Calculated properties

| crystal | system | functional | remark | log₁₀(k_−1/s⁻¹), reverse step, per site with θ = 1 for each reacting adsorbate, T = 300 °C |
|---|---|---|---|---|
| HCOOH* dissociation to CHOH* + O* on C2H5/Ru(10-15) with 5.9 C2H5 species/nm² | 1.35 nm² surface supercell | harmonic transition-state theory on RPBE//rev-vdW-DF2 | the layer rearranges into a higher form than its reference, and a lower one may exist; the layer rearranges into a lower form than its reference; the layer has a lower arrangement that the search missed; the search may have missed a lower arrangement of the layer | -1.9 |
| the reaction COH* → OH* + C* on Si/Ti-terminated Ti5Si3(0001) | - | harmonic transition-state theory on r2SCAN+rVV10//rev-vdW-DF2 | the same calculation in rev-vdW-DF2 missed its lab check on barriers; run without spin, with rev-vdW-DF2's change with spin added; the program warned about an electronic state; an adsorbed atom has sunk below the surface | -33.4 |